| Formula | Symmetry | System | Theory | Remark | Result |
|---|---|---|---|---|---|
| Pt4 cluster adsorbed on clean TiN(100) | - | unreacted with the surface | RPBE | the same calculation in r2SCAN+rVV10 missed its lab check; a larger cell may hold a lower, longer shape | energy of the heaped or upright form less the flat-lying form -0.28 eV |
| the reaction SiI2OH* → SiIOH* + I* on Ru/Si-terminated CsCl-type RuSi(110) | - | - | r²SCAN+rVV10//rev-vdW-DF2 | the same calculation in rev-vdW-DF2 missed its lab check | reaction barrier measured from the adsorbed reactant 0.18 eV |
| an isolated pair of neutral Ti and Sr atoms | - | lowest electronic state found, head-on collision, by centre-of-mass energy | scalar-relativistic LDA | not checked against measurements | apsis of the collision at 1000 eV 0.564 Å; apsis of the collision at 3000 eV 0.3885 Å |
| Rh_Ta in a-Ru50Ta50 | - | mean over sites | r²SCAN | not checked against measurements; a learned potential made the glass; only 2 sites gave a value; sites were chosen for an easy hop of the host's atom | binding energy with an adjacent tantalum vacancy, positive when binding is favorable -0.05 eV; hopping barrier to a neighbouring vacant Ta site 1.37 eV |
| aqueous [Bi(C2H8N2)(H2O)5]³⁺ | - | distorted pentagonal bipyramidal, singlet, ligand bound by 2 amine N; ligand, in any protonation state: ethylenediamine | ωB97M-V/SMD//B3LYP-D4 with no outer waters | - | q_IAO(Bi) 1.75 e; intrinsic atomic orbital charge on the ethylenediamine ligand 0.62 e; average intrinsic atomic orbital (IAO) charge per coordinated water molecule 0.13 e; max q_IAO(H) 0.438 e |
| V_O filled by two H in amorphous In2O3 | - | mean over sites | r²SCAN | a learned potential made the glass; not checked against measurements; in r2SCAN it would probably ionise first at some sites | lowest energy barrier for converting two metal-bonded hydrogen atoms into one metal-bonded hydrogen and a hydroxyl group in a single hop (charge state 0) 1.20 eV; lowest barrier for a single H hop between metal atoms, charge state 0 0.72 eV |
| diamond cubic Si | Fd-3m, No. 227 | N interstitial defect, charge 0, Cs symmetry, local vibrational mode: the 2nd highest of 4 | HSE06 at r²SCAN's lattice | - | harmonic frequency calculated in the 64-atom host supercell with one k-point 774 cm^-1 |
| gas-phase abstraction WH2Cp2 + H → WHCp2 + H2 | - | - | transition-state theory with Eckart tunneling on PW6B95-D3(BJ)//ωB97X-D3(BJ) | not checked against measurements; in ωB97M-V at 300 °C it's limited by collisions, so only an upper bound; overstated, as the saddle lies below the reactants; strong spin-orbit coupling is left out | common logarithm of the high-pressure limiting rate coefficient in cm³ molecule⁻¹ s⁻¹ at 100 °C -8.7; common logarithm of the high-pressure limiting rate coefficient in cm³ molecule⁻¹ s⁻¹ at 200 °C -8.6; common logarithm of the high-pressure limiting rate coefficient in cm³ molecule⁻¹ s⁻¹ at 300 °C -8.6; common logarithm of the high-pressure limiting rate coefficient in cm³ molecule⁻¹ s⁻¹ at 400 °C -8.5 |
| ZnInGaO4 | R3m, No. 160 | S incorporated on the O sublattice, ordered model, (1 Ga + 3 Zn)-coordinated O site, neutral, 1e20 defects/cm³, averaged over directions | PBEsol (partly with r²SCAN force constants) + T-matrix and Boltzmann transport | the same calculation in r2SCAN missed its lab check; the real, disordered material conducts heat much less well | LTC at room temperature with a 20 nm boundary MFP 4.93 W/(m·K); LTC at room temperature with a 100 nm boundary MFP 8.37 W/(m·K); LTC at room temperature with a 1000 nm boundary MFP 14.2 W/(m·K) |
| the first transition state in the aqueous cleavage of the Si-As bond of SiH2(OH)-AsH2 (a cluster model of arsenic-doped silicon) by F⁻ | - | 3 further explicit waters, etchant at 1 mol/L, associative path; at this point: Si-F forms | B3LYP-D4/C-PCM | - | Si–As distance to the leaving group 2.386 Å; imaginary-mode frequency νi (magnitude) 100 cm^-1; length of the forming Si–F bond 2.234 Å; angle θ between the incipient bond and the bond to the leaving group (LG) 80 ° |
| ZnSe | F-43m, No. 216 | In_Zn at the (111) intrinsic stacking fault, charge +1 | HSE06 on r²SCAN geometries | not checked against measurements | dopant segregation energy at the site closest to the fault plane, taken from the side of the polar fault with the lower dopant energy, negative values meaning segregation is favored -0.010 eV |
| hydrogen interstitial (H_i) in a-In-Ga-Zn-O with In:Ga:Zn = 1:4:1 | - | - | HSE06 | a learned potential made the glass; not checked against measurements; the RPA puts such levels lower in energy; some of its traps are shallow in r2SCAN, and may ionise in a larger cell | std. dev. of the charge-state transition level ε(+1/-1) over sites 0.18 eV; site-to-site variation (standard deviation) of the +1/-1 level, after any energetically favorable hop at each charge 0.16 eV |